## Ba₂Co(SeO₃)₂Cl₂ [Pnnm]
r2SCAN+U results
net spin moment: 0.00 Bohr magnetons per atom

## CuGaRhO₄ [P4₁22]
r2SCAN+U results
net spin moment: 0.14 Bohr magnetons per atom

## ScAmO₃ [Pnma]
DFT-r2SCAN results
net spin moment: 1.20 Bohr magnetons per atom

## K₃Pa₂NpN₆ [C2/m]
DFT-r2SCAN results
net spin moment: 0.00 Bohr magnetons per atom